crystal; symmetry; system; functional; V/N [Å³/atom]
hexagonal GeZnSSe; P-6m2; under 3 GPa pressure; DFT-LDA; 22.3